DFT results

## TlSe-type InGaTe$_2$, +2% (110) biaxial strain, out-of-plane dimension fixed
LAK results
theoretical lowest direct band-gap energy E$_{dir}$: 0.364 eV

## Na$_2$ZnSiS$_2$Se$_2$ (No. 42), (010)-plane biaxial strain: +1.2%
DFT-HSE06 results
theoretical lowest direct band-gap energy E$_{dir}$: 2.571 eV